First-principles data

| formula | symmetry | case | functional | remark | result |
|---|---|---|---|---|---|
| ZnCd3SeTe3 | #160 | - | r²SCAN0 | - | calculated energy band gap 2.23 eV |
| Ba3SeO6 | #148 | - | r²SCAN+rVV10 | - | formation energy per atom -2.31 eV atom⁻¹ |
| Al5As2Bi3 | #160 | - | GGA-PBEsol | without LO-TO splitting | highest phonon wavenumber at q = 0 (without LO–TO splitting) 344 1/cm |
| Sn2CdZnSc2 | #38 | - | r2SCAN meta-GGA | - | density of states within about 0.4 eV of the Fermi energy 0.414 states/eV per atom; maximum phonon frequency at Γ (simulation cell) 216.1 1/cm |
| PdSr3As4 | #71 | -1.2% biaxial strain in the (001) plane | GGA-PBEsol | - | density of states within about 0.2 eV of the Fermi energy 0.307 states/eV per atom; E_strain 2.170 meV/atom; mean in-plane stress σ∥ (positive = tensile) -1.084 GPa |
| HgBeGe2P4 | #82 | - | HISS | - | calculated minimum direct band gap 2.306 eV; hole effective mass (harmonic mean over directions) 0.235 m₀ |
| Cu2PS4 | #121 | - | PET-OMat-S (machine-learned potential) | - | K0 44 GPa |
| W3Ti2CN4 | #156 | - | LDA (VWN) | - | density of states within about 0.2 eV of the Fermi energy 0.401 states/eV per atom |
| In4AuPdSc6 | #139 | - | SG4 | - | V/N 20.7 A^3/atom |
| Li2AgPO4 | I-42m | - | r2SCAN meta-GGA | - | calculated energy band gap 2.66 eV |
| Cu3Au-type Ni3Pt | - | +1.5% biaxial strain in the (001) plane, other dimensions held | r2SCAN meta-GGA | - | mean NN distance 2.581 Å; shortest Pt–neighbor distance in the first coordination shell 2.581 Å; longest Pt bond length in the first coordination shell 2.600 Å |
| Ge2Si | #164 | - | DFT-LDA | - | calculated minimum direct band gap 0.409 eV |
| Lu2SrO4 | #227 | on the lattice of CaLu2O4 | GGA-PBEsol | - | calculated minimum direct band gap 3.513 eV |
| Ti6ZnGa | Pm-3 | - | r2SCAN meta-GGA | - | cell parameter a 5.043 Å; density ρ 5.467 g/cm^3; mean NN distance 2.587 Å |
| PbSc2RuO6 | R3 | -1% biaxial strain in the (0001) plane | HSE06 hybrid DFT | - | net spin moment 0.20 μ_B/atom |
| γ′-Co3Ti | - | -3.6% biaxial strain in the (111) plane, other dimensions held | GGA-PBEsol | - | density of states within about 0.2 eV of the Fermi energy 1.284 states/eV per atom; average band velocity magnitude at EF 2.498 10⁵ m/s; spin polarization P close to the Fermi level -5.91 %; maximum atom-resolved spin moment 0.054 μB |
| NiWTi2 | #123 | - | OFR2 | - | density of states within about 0.2 eV of the Fermi energy 0.900 states/eV per atom; average band velocity magnitude at EF 3.374 10⁵ m/s |
| Al2Ni3Si | #123 | - | GGA-PBEsol | - | C33 230.2 GPa; C44 117.6 GPa; Poisson's ratio (Voigt–Reuss–Hill average) 0.324; longitudinal sound speed in the polycrystalline material 6.712 km s⁻¹; polycrystalline transverse sound velocity 3.428 km s⁻¹; Debye characteristic temperature from elastic data 507.7 K |
| wurtzite-derived Mg2PN3 | - | +2% biaxial strain in the (100) plane | r2SCAN meta-GGA | - | lowest Γ-point phonon frequency excluding acoustic modes (imaginary reported as negative) 232.2 1/cm; isotropic average of the lattice thermal conductivity tensor at room temperature 25.77 W/m-K; average lattice thermal conductivity of the isotopically pure crystal at room temperature 26.41 W/m-K |
| In3TlK2Br6 | #5 | - | r2SCAN meta-GGA | doubtful | average electron effective mass 0.47 m₀ |
| ZnLiSH | #166 | - | PET-MAD-S 1.6 (machine-learned potential) | - | formation energy per atom -0.75 eV atom⁻¹ |
| TaNb2 | #12 | +0.5% uniaxial strain along [100] | DFT-LDA | - | density of states within about 0.2 eV of the Fermi energy 1.381 states/eV per atom; average band velocity magnitude at EF 4.841 10⁵ m/s; E_strain 0.075 meV/atom; σ (uniaxial, tension positive) 0.482 GPa |
| Ni5TiSb | #123 | - | GGA-PBEsol | - | intrinsic resistivity at 300 K 64.4 micro-ohm cm |
| NiCu2In4 | R-3m | - | MS1 | doubtful: it includes the strain energy of another functional's geometry | formation energy per atom -0.01 eV atom⁻¹ |
| RhIr2Fe | #119 | at 4 GPa | HSE06 hybrid DFT | - | V/N 13.5 A^3/atom |
| Mg2BC2 | #139 | - | HSE12 | without LO-TO splitting | highest phonon wavenumber at q = 0 (without LO–TO splitting) 1498 1/cm |
| In3BiO7 | Cmcm | - | GGA-PBEsol | - | K0 158 GPa |
| Fr2AsOF5 | #107 | - | LMBJ | doubtful | hole effective mass (harmonic mean over directions) 3.810 m₀ |
| HgHf2Ti | P4/mmm | - | HISS | - | calculated energy band gap 0.00 eV |
| Sn2GeS3Se3 | #156 | - | r²SCAN+D3(BJ) | - | cell parameter a 3.666 Å; cell length c 18.25 Å; density ρ 5.027 g/cm^3; mean NN distance 2.578 Å |
| ZnHfN2 | I-42d | - | QSGW | - | calculated minimum direct band gap 4.324 eV |
| Al4PAs2Sb | #111 | +1.2% uniaxial strain along [110] | DSH | - | calculated energy band gap 1.24 eV |